Computed values

crystal, symmetry, lab value, functional, energy of formation [eV per atom]
rhombohedral Rb₃Ho₃PaS₈ (rubidium holmium protactinium sulfide), R3̄m, -, r²SCAN+rVV10, -2.1
orthorhombic Sc₃Cu₄Si₄ (scandium copper silicide), Immm, -, r²SCAN, -0.7
ZrNb3B4, Pmm2, -, r²SCAN, -0.8
Sr3Ca5, R-3m, -, r²SCAN, 0.0
RbK2Cu2F7, I4/mmm, -, r²SCAN, -2.5
orthorhombic KY₂AuTe₄ (potassium yttrium gold telluride), Cmcm, -, r²SCAN+rVV10, -1.3
C13H8Br2ClNO, P-1, -, r²SCAN+rVV10, -0.1
monoclinic Hf-Ti-Nb compound HfTiNb, C2/m, -, r²SCAN, 0.1
tetragonal V-Cr-Ni compound V₂CrNi, P4/mmm, -, r²SCAN, -0.1
cubic Sr₂AlRhO₆ (strontium aluminum rhodium oxide), Fm3̄m, -, r²SCAN, -2.4
monoclinic Rh-Ir-Cu compound RhIr₂Cu, C2/m, -, r²SCAN, 0.0
monoclinic Sr₈Cr₃N₈ (strontium chromium nitride), C2/m, -, r²SCAN, -0.9
orthorhombic Rb₂ScSe₃ (rubidium scandium selenide), Cmcm, -, r²SCAN+rVV10, -1.5
triclinic RbBa₂CrCl₈ (rubidium barium chromium chloride), P1̄, -, r²SCAN+U+rVV10, -2.3
monoclinic Hf-Ti-Bi compound Hf₃Ti₂Bi₄, C2/m, -, r²SCAN, -0.2
tetragonal La-Fe-In compound LaFeIn₅, P4/mmm, -, r²SCAN, -0.3
orthorhombic La-Pt-Zn compound La₃Pt₂Zn₉, Immm, -, r²SCAN, -0.5
orthorhombic La₂NiPdGe₄ (lanthanum nickel palladium germanide), Amm2, -, r²SCAN, -0.8
monoclinic K₃NpF₆ (potassium neptunium fluoride), P2₁/c, -, r²SCAN+U, -3.4
tetragonal Cs₄HfTe₄ (cesium hafnium telluride), I4̄2m, -, r²SCAN+rVV10, -1.3
monoclinic Mg-Pd-In compound MgPd₂In₆, C2/m, -, r²SCAN, -0.3
CaWO4, P21/c, CaWO4 (I41/a): formation enthalpy = -392.5 kcal/mol (298 K), r²SCAN, -2.7
trigonal Ti₃ZnCN, P3̄m1, -, r²SCAN, -1.1
monoclinic NaNiMnTe₃ (sodium nickel manganese telluride), P2₁/m, -, r²SCAN, -0.5
MgMo2Rh3, P4/mmm, -, r²SCAN, -0.3
rhombohedral Sr-Ag-Ga compound Sr₄Ag₂Ga, R3̄m, -, r²SCAN, -0.2
tetragonal SrNiGe₃ (strontium nickel germanide), I4mm, -, r²SCAN, -0.5
monoclinic V-Ru-Rh compound V₂RuRh, C2/m, -, r²SCAN, -0.4
tetragonal Y-Zr-Ga compound YZr₂Ga₂, P4/mbm, -, r²SCAN, -0.5
hexagonal YRh₃Ge₂ (yttrium rhodium germanide), P6₃/mmc, -, r²SCAN, -0.8
tetragonal AgSbOSe, P4/nmm, -, r²SCAN, -0.6
orthorhombic Y₃MgRhIr₂Sn₂, Amm2, -, r²SCAN, -0.8